Simulation summary

Compound & Space group & Functional & Lowest optical phonon at the zone centre (negative if imaginary) [cm⁻¹] \\
\hline
SnLiCsBr$_{4}$Cl$_{2}$ & #5 & WC & 25.84 \\